Computed values

We ran vdW-DF on Al<sub>2</sub>CO (#166) and found that its K<sub>0</sub> is 171 GPa.

We ran GGA-PBEsol on GdGaO3 (C2/m) (remark: doubtful) and found that its hole eff. mass (directional harmonic avg.) is 1.596 m_e.

When FeCu<sub>4</sub>S<sub>4</sub> (#121) is calculated with PET-OMat-S (machine-learned potential), the arithmetic mean of the Voigt and Reuss shear moduli is 26.38 GPa, the VRH-averaged elastic modulus E is 70.85 GPa, the elastic stiffness c11 is 103.4 GPa, the elastic stiffness c12 is 57.64 GPa, the elastic stiffness c13 is 62.97 GPa and the elastic stiffness c33 is 102.3 GPa.

We ran GGA-PBEsol on β′-MoO3 (P21/c) (+2% biaxial strain in the (001) plane) and found that its lowest optical phonon frequency at Γ (imaginary shown as negative) is 31.78 cm⁻¹.